formula	symmetry	case	theory	remark	surface energy [J/m2]
TiTaCo$_2$ intermetallic	#123	(110) surface, 4.0 Å thick film	LDA	doubtful: it includes the strain energy of another functional's geometry	2.7